## MnFeCo<sub>2</sub>Ni<sub>4</sub> (space group Pmm2), -4.5% biaxial strain in the (001) plane, other dimensions held
revTPSS results
net spin moment: 1.39 μB per atom

## Cs<sub>4</sub>CuAuAs<sub>2</sub> (space group C2/m)
PET-OMAD-S (machine-learned potential) results
enthalpy of formation: -0.40 eV per atom

## FeCo<sub>3</sub>Si<sub>2</sub> (space group C2/m), at 10 GPa
r²SCAN results
calculated band gap: 0.00 eV

## Mg<sub>2</sub>NbO<sub>3</sub> (space group C2/m)
MACE-MPA-0 (machine-learned potential) results
bulk modulus B<sub>0</sub>: 181 GPa

## Zr2AgNi3In2 (space group P-4m2), -3% uniaxial strain along [001]
HSE06 results
V/N: 16.3 A^3/atom

## Li<sub>10</sub>SiP<sub>2</sub>Se<sub>12</sub> (space group P4<sub>2</sub>mc), +1% uniaxial strain along [100], other dimensions held
HSE06 results
effective mass of electrons: 0.47 m₀

## CrRu3Al2 (space group Cmmm)
SOGGA11 results
near-Fermi-level density of states (DOS, window half-width ≈ 0.2 eV): 0.703 states/eV per atom
highest spin moment of any atom: 0.104 Bohr magnetons

## Zr4Ni4LiAg (space group P4/m)
SOGGA results
near-Fermi-level density of states (DOS, window half-width ≈ 0.4 eV): 0.754 states/eV per atom